Calculations on S on Si's site with added H near the interface of HfO2/SiO2 on Si0.75Ge0.25(001) strained to Si (2.5 Å into the Si0.75Ge0.25 from interface 1, the upper (001) face of Si0.75Ge0.25 against SiO2) with r2SCAN (remark: one site in one model; not checked against measurements) yield a binding energy (positive if bound) relative to interstitial H 6.6 Å into the Si0.75Ge0.25 (Fermi level at the CBM of Si0.75Ge0.25) of 1.76 eV.